Calculated properties

ZrTe (P-6m2), +2.4% uniaxial strain along [0001] / WC / Fermi-surface average of v$_F$: 2.612 10⁵ m/s
tantalum niobium carbide (TaNbC) (P3m1, trigonal) / PBE (remark: doubtful) / Fermi-surface average of v$_F$: 3.249 10⁵ m/s
hexagonal close-packed Zn / rSCAN (remark: doubtful) / Fermi-surface average of v$_F$: 14.30 10⁵ m/s
L11 PtCu (R-3m), +3% biaxial strain in the (0001) plane / PBE / Fermi-surface average of v$_F$: 6.056 10⁵ m/s / strain energy: 23.69 meV per atom / direction-averaged ω$_p$: 6.558 eV / in-plane Drude plasma frequency: 7.356 eV / Drude plasma energy ħω_p along the c axis: 4.562 eV / bulk resistivity × MFP, directional mean: 8.675 10⁻¹⁶ Ω m²
intermetallic TiTaCu$_2$ (P$\bar{6}$m2, hexagonal) / PBEsol (remark: doubtful) / Fermi-surface average of v$_F$: 2.611 10⁵ m/s
HfZrN2 (P-6m2) / PBE (remark: doubtful) / Fermi-surface average of v$_F$: 4.630 10⁵ m/s
L12 Ni$_3$Ge, +2.4% uniaxial strain along [111] / r2SCAN / Fermi-surface average of v$_F$: 1.677 10⁵ m/s / direction-averaged ω$_p$: 1.887 eV / in-plane Drude plasma frequency: 1.882 eV / Drude plasma energy ħω_p along the c axis: 1.897 eV / bulk resistivity × MFP, directional mean: 23.95 10⁻¹⁶ Ω m² / basal-plane ρλ: 23.64 10⁻¹⁶ Ω m²
intermetallic LiAg (Pm$\bar{3}$m, cubic), on the lattice of MgAg / PBEsol (remark: doubtful) / Fermi-surface average of v$_F$: 9.027 10⁵ m/s
ScAl3 (Pm-3m), on the lattice of RhAl3 / revPBE (remark: doubtful) / Fermi-surface average of v$_F$: 8.657 10⁵ m/s
tantalum niobium nitride (TaNbN$_2$) (P4/mmm, tetragonal), on the lattice of TaNbC2 / PBE (remark: doubtful) / Fermi-surface average of v$_F$: 7.924 10⁵ m/s
intermetallic CaPb$_3$ (Pm$\bar{3}$m, cubic) / PBEsol (remark: doubtful) / Fermi-surface average of v$_F$: 5.430 10⁵ m/s
L12 ScGa$_3$ / PBE (remark: doubtful) / Fermi-surface average of v$_F$: 6.986 10⁵ m/s